Calculated properties

r²SCAN predicts that SmTh (space group R-3m) has a crystal density of 9.70 g cm⁻³ and a density of states at the Fermi level of 1.371 per eV per atom. r2SCAN+rVV10 predicts that the gallium telluride Ga₂Te₅ (space group I4/m, no. 87) has an E_form of -0.3 eV atom⁻¹.